HSE06 run on Rb₂K₂Au₄Se₃S (Imm2) (remark: doubtful: it includes the strain energy of another functional's geometry) finished: energy of mixing from RbKAu2S2 and RbKAu2Se2 in the Amm2 structure = 2.841 meV/atom